Relaxed structures from a DFT study of the aqueous cleavage of the Mo-O bond of MoO2(OH)-OMoO2OH (a cluster model of MoO3) by H3PO4; 3 further explicit waters

They can include metastable forms and fragments. Learned potentials proposed many of the starting structures.

An intermediate (11 H, 2 Mo, 14 O and 1 P atoms, singlet), relaxed in B3LYP-D4 in a continuum of water:
28
pbc="F F F"
O 4.548 -0.74 2.199
Mo 2.971 -0.895 1.589
O 2.28 -2.321 2.218
O 3.057 -0.975 -0.242
O 1.916 0.585 2.133
Mo 0.525 1.656 1.518
O 1.031 2.504 0.14
O 0.139 2.8 2.703
O -0.61 2.372 -2.267
O -3.147 0.484 -0.138
P -1.832 -0.289 0.13
O -2.054 -1.635 0.706
O -1.039 -0.273 -1.227
O -0.996 0.615 1.138
O 0.083 -3.39 0.631
O -2.951 2.853 -0.987
O 0.949 -1.943 -1.386
H -2.085 2.82 -1.476
H 0.075 2.641 -1.629
H -0.704 1.414 -2.096
H 0.651 -2.619 -0.699
H 1.04 -2.412 -2.231
H -3.076 1.474 -0.465
H 0.732 -3.106 1.304
H -2.822 3.484 -0.262
H -0.705 -2.815 0.771
H 2.272 -1.379 -0.762
H -0.25 -0.91 -1.313

An intermediate (11 H, 2 Mo, 14 O and 1 P atoms, singlet), relaxed in B3LYP-D4 in a continuum of water:
28
pbc="F F F"
O 4.711 -1.254 0.558
Mo 3.023 -1.26 0.213
O 2.315 -2.709 0.872
O 2.789 -1.222 -1.524
O 2.199 0.245 1.01
Mo 0.759 1.451 0.898
O 1.261 2.451 -0.378
O 0.979 2.398 2.295
O -2.418 2.34 -1.59
O -1.879 -0.104 -2.308
P -0.644 -0.666 -1.549
O -0.986 -2.138 -1.181
O 0.515 -0.657 -2.591
O -0.322 0.118 -0.309
O -0.346 -2.588 1.255
O -0.322 -0.042 2.334
O -1.284 2.247 0.862
H -0.374 -0.973 2.003
H -2.002 3.017 -2.152
H -3.365 2.558 -1.578
H -0.73 -3.345 1.723
H -1.383 3.119 1.279
H -2.115 0.859 -2.094
H 0.629 -2.757 1.181
H 0.069 -0.089 3.22
H -0.789 -2.385 -0.203
H -1.715 2.299 -0.034
H 1.427 -0.915 -2.211

The products' complex (11 H, 2 Mo, 14 O and 1 P atoms, singlet), relaxed in B3LYP-D4 in a continuum of water:
28
pbc="F F F"
O -3.717 2.283 2.314
Mo -2.52 1.292 1.59
O -1.089 0.903 2.792
O -3.234 -0.21 1.066
O -1.852 2.1 0.173
Mo 1.96 0.006 -0.193
O 2.116 0.485 -1.812
O 2.554 -1.593 -0.145
O 3.386 0.924 0.653
O -1.466 0.75 -2.048
P -1.024 -0.667 -1.559
O -0.516 -1.401 -2.808
O -2.266 -1.45 -1.029
O -0.005 -0.56 -0.438
O 1.214 -0.31 1.971
O 1.464 -2.912 -2.5
O 0.903 1.975 0.289
H -1.005 1.395 3.627
H 3.539 1.863 0.45
H -1.681 1.365 -1.275
H 1.075 -1.246 2.185
H -2.695 -1.036 -0.209
H 1.932 -2.617 -1.691
H 0.382 0.154 2.248
H 1.202 -3.831 -2.327
H 0.3 -2.055 -2.682
H -0.08 2.029 0.209
H 1.122 2.365 1.15

The reactants' complex (11 H, 2 Mo, 14 O and 1 P atoms, singlet), relaxed in B3LYP-D4 in a continuum of water:
28
pbc="F F F"
O 2.124 0.389 0.613
Mo 1.396 1.213 -0.705
O -0.732 0.598 0.322
O 2.683 1.75 -1.663
O 0.954 -0.411 -1.778
Mo 0.401 -2.132 -1.573
O 0.179 -2.864 -3.094
O -1.102 -2.085 -0.72
O 1.633 -3.125 -0.589
O -0.296 -0.272 2.777
P 0.161 -1.776 2.747
O -0.917 -2.619 1.96
O 1.475 -1.823 1.857
O 0.347 -2.323 4.101
O -0.132 2.005 -2.213
O -2.308 2.569 -0.683
O 0.868 2.818 0.166
H -0.989 2.276 -1.796
H 1.666 -2.868 0.367
H -0.48 0.149 1.881
H -1.022 -2.408 0.996
H 1.754 -0.952 1.441
H -0.355 1.365 -2.908
H -1.397 1.305 0.129
H -2.343 3.448 -0.273
H -3.216 2.376 -0.968
H 0.767 3.626 -0.366
H -1.12 -0.23 -0.027

The reactants' complex (11 H, 2 Mo, 14 O and 1 P atoms, singlet), relaxed in B3LYP-D4 in a continuum of water:
28
pbc="F F F"
O -0.912 0.542 2.934
Mo -0.488 1.497 1.58
O -2.113 1.244 0.526
O -0.469 3.085 2.186
O 1.282 0.974 1.293
Mo 2.134 -0.691 0.766
O 2.119 -0.425 -0.938
O 3.729 -0.39 1.258
O 2.194 -2.606 0.825
O -1.521 -0.265 -4.056
P -1.126 -0.21 -2.53
O 0.249 0.569 -2.443
O -2.222 0.767 -2.009
O -1.049 -1.529 -1.851
O 0.005 2.565 -0.477
O 1.493 -1.1 2.984
O -0.185 -1.123 0.623
H -0.677 3.197 -0.754
H 1.399 -3.085 0.536
H -0.974 -0.854 -4.605
H 0.985 0.107 -1.929
H -2.172 0.976 -1.011
H 0.13 1.965 -1.242
H -2.767 0.655 0.94
H 0.637 -0.697 3.235
H 1.406 -2.047 3.181
H -0.525 -1.37 -0.281
H -0.563 -1.751 1.257
